First-principles data

Q: What does PBE0-D3(BJ)//ωB97X-D3(BJ) give for the gas-phase dissociative ionization e⁻ + CuCp(NCMe) → Cu(NCMe) + Cp⁺ + 2 e⁻ (NCMe: acetonitrile) (remark: not checked against measurements)?
A: The 0 K thermochemical threshold energy is 11.57 eV.